Simulation summary

## intermetallic W7Mn2Pt3 (P4/mmm)
r2SCAN results
bulk elastic modulus: 258 GPa

## Na2Ta2WS6 (sodium tantalum tungsten sulfide) (Cmc2_1)
r2SCAN results
ρ: 6.30 g/cm3
energy above the convex hull of competing phases: 5 meV atom⁻¹
cohesive energy: 5.23 eV atom⁻¹